Simulation summary

Task: estimate the r2SCAN result for Cd₄SnS₅ (I4/mmm) (at a pressure of 0.5 GPa).
Answer: N(E) within ~0.2 eV of E_F 0.084 states/eV per atom

Task: estimate the MS-PBEl result for Y₃InS (Pm3̄m).
Answer: N(E) within ~0.2 eV of E_F 0.494 states/eV per atom

Q: What does HISS give for LiCu₃ (Pmm2)?
A: The N(E) within ~0.2 eV of E_F is 0.212 states/eV per atom.

Task: estimate the r2SCAN result for Fe₃Cu₄Ga (P4/mmm) (same cell size and shape as Fe₃Co₄Ga).
Answer: N(E) within ~0.2 eV of E_F 0.568 states/eV per atom, spin polarisation near the Fermi level -51.80 % and largest local spin magnetic moment μ_spin 2.986 Bohr magnetons